r2SCAN gives the (130) face of kononovite (NaMg(SO₄)F) (terminated by 2 O, with OF beneath) a calculated gap at face of 5.42 eV.
r2SCAN gives Al4 Au3 Ga1 Sr2(001) surface in P-4m2 (terminated by a half-occupied layer of Sr, with Au beneath and, on the other side, terminated by a half-occupied layer of Sr, with Al beneath) a mean surface energy of 1.16 J/m² and a mean tensile surface stress averaged over directions of 0.0 N/m.
r2SCAN predicts that a self-trapped hole (STH) in ordered AgAlSe₁.₅S₀.₅ in C2 (remark: no self-trapped carrier was found) has a trapping energy of 0.00 eV.
HSE06 predicts that a holmium substitutional on cadmium in rock-salt CdS in Fm-3m (remark: 4f levels left out) has a transition level above valence band (+1/0) of 1.24 eV and a transition level below conduction band (+1/0) of 0.00 eV.
r2SCAN predicts that a chemically disordered alloy of BAs₀.₉₆₉N₀.₀₃₁ in F-43m has a volume of 13.4 Å³ per atom.
r2SCAN predicts that gamma-brass Au₅Zn₈(100) surface (terminated by a half-occupied layer of Au₂Zn₄, with Au₂Zn₄ beneath) has a work function of 4.44 eV.
r2SCAN predicts that a neutral boron vacancy defect in B2 Ca1 Rh3 in P6/mmm (in the boron-rich limit) has a unrelaxed formation energy of 1.32 eV and a change of net moment of 0.0 μB.
HSE06 gives a fluorine substitutional on oxygen in Wadsley–Roth Nb₉O₂₁(PO₄) in I-4 (at (x, y, z) = (0.18, 0.78, 0.02), Wyckoff 8g) (remark: By its imaginary polar vibration the perfect crystal would distort at 0 K, and these numbers are for the undistorted form) a transition level above valence band (+1/0) of 3.69 eV and a transition level below conduction band (+1/0) of 0.00 eV.
PBE0 gives Ga on Al's site next to interstitial N in wurtzite AlN in P63mc a transition level above valence band (+3/+2) of 0.57 eV, a transition level above valence band (+2/+1) of 1.08 eV, a transition level above valence band (+1/0) of 2.67 eV, a transition level above valence band (0/-1) of 3.07 eV and a transition level above valence band (-1/-3) of 5.36 eV.
r2SCAN+U predicts that B4 Fe1 O7 in P2₁/m has a net magnetic moment of 0.00 μB per atom.
r2SCAN gives Cs1 H1 O8 P2 Zn2(010) surface in Cmce (terminated by a half-occupied layer of CsH, with O beneath, from the bulk band edges) an ionization potential of 5.80 eV.
r2SCAN gives Ba3 Ir1 O9 Ru2(10-11) surface in R-3m (Ba-terminated, with O beneath and, on the other side, BaO-terminated, with Ba beneath) a mean surface energy of 0.84 J/m² and a mean tensile surface stress averaged over directions of 0.4 N/m.
DD-RSH-CAM predicts that a tellurium vacancy defect in Ga4 Hg1 Sb4 Te1 in R3m (remark: further charges may be stable) has a transition level above valence band (+2/0) of 0.04 eV, a transition level below conduction band (+2/0) of 0.65 eV, a transition level above valence band (0/-1) of 0.55 eV, a transition level below conduction band (0/-1) of 0.14 eV, a transition level above valence band (-1/-2) of 0.57 eV and a transition level below conduction band (-1/-2) of 0.12 eV.
r2SCAN+rVV10 predicts that C₁₈H₁₀Cl₈CuF₄N₂S₂(001) surface in P-1 (H-terminated, with H (out of CH), C (out of CuC₂), C (out of CH), N, C, C (out of CCl) and H beneath and, on the other side, terminated by Cl (out of CCl), with H, H (out of CH), CuC (out of CuC₂), C (out of CH), N and C beneath) has a mean surface energy of 0.26 J/m², an empty surface states below conduction bottom of 0.91 eV and a mean tensile surface stress averaged over directions of 0.0 N/m.
r2SCAN with HSE06 band edges predicts that a carbon substitutional on arsenic in As2 Cu1 Ga3 Se2 in P-4m2 has a transition level above valence band (0/-1) of 0.05 eV and a transition level below conduction band (0/-1) of 0.92 eV.
r2SCAN with HSE06 band edges gives F on O's site in LiC2O2 in C2/m (site 4i at 0.19 0 0.13, in the growth that favours it most) a formation energy with Fermi level in mid gap of 2.95 eV.